Formula & Space group & System & Theory & Result \\
\hline
WC-type MoP & - & uniaxially strained by +2.4% along [1$\bar{1}$00], zero transverse strain & PET-MAD-S 1.6 (machine-learned potential) & lowest q = 0 optical phonon frequency ν$_{opt}$ (minus sign if imaginary) 328.9 cm-1 \\
CdCN$_{2}$ & R$\bar{3}$m & (0001) plane strained biaxially by +1% & r²SCAN+D3(BJ)-ATM & lowest q = 0 optical phonon frequency ν$_{opt}$ (minus sign if imaginary) 194.2 cm-1; orientationally averaged electronic relative permittivity ε$_{r}$,∞ 4.136; mean long-wavelength refractive index 2.034; optical birefringence (extraordinary minus ordinary) 0.643 \\